Simulation summary

formula, space group, method, lightness (L*), CIE a*, CIE 1976 b* coordinate, chroma (C*ab)
BaRh3Ge2, Imma, DFT (r2SCAN), 77, -1, 4, 4
Mg4PdAg5, C2/m, DFT (r2SCAN), 88, 10, 7, 12
SrRhC2, Amm2, DFT (r2SCAN), 74, -5, 6, 8
CrGa2, P4/mmm, DFT (r2SCAN), 75, 0.00, -6, 6
La4N3F, Cmmm, DFT (r2SCAN), 39, 3, -10, 10
Ta2NiIr, I4/mmm, DFT (r2SCAN), 84, -3, 4, 5
Ba3Mg3Sn8, Immm, DFT (r2SCAN), 76, -1, -2, 2
Mg2Au8Sb, C2/m, DFT (r2SCAN), 88, 0.00, 5, 5
La3YO, Pm-3m, r2SCAN+rVV10, 86, 0.00, 5, 5
Au4InBi, Cmcm, DFT (r2SCAN), 87, 2, 3, 3
PtAu2Zn6, Fmmm, DFT (r2SCAN), 85, 1, 13, 13
CaPdPb, P-62m, DFT (r2SCAN), 82, -6, 9, 11
Sr3Ni2Sn3, C2/m, DFT (r2SCAN), 75, 3, 9, 10
Sr2AgGa4Sn3, P-4m2, DFT (r2SCAN), 81, 2, 1, 2
Cu4Au3Al, P4/mmm, DFT (r2SCAN), 88, 0.00, 10, 10
TaNiZn, P-62m, DFT (r2SCAN), 79, 1, 0.00, 1
Y3NiIn3Si2, P-62m, DFT (r2SCAN), 76, -2, -2, 3
Na4Pt3, P6/mmm, DFT (r2SCAN), 74, 3, 4, 5
Al8BC5, R-3m, DFT (r2SCAN), 46, -1, -12, 12
SrCa2Ag2Al7, R-3m, DFT (r2SCAN), 82, -1, 2, 2
LuPdGa2, Cmcm, DFT (r2SCAN), 79, -2, 5, 5
PaRu3Ga2, P-3m1, DFT (r2SCAN), 77, 0.00, 0.00, 1
NdCuIn, P-62m, DFT (r2SCAN), 78, -4, 6, 7
Sr2ZnAl3, Pmm2, DFT (r2SCAN), 74, 13, 7, 15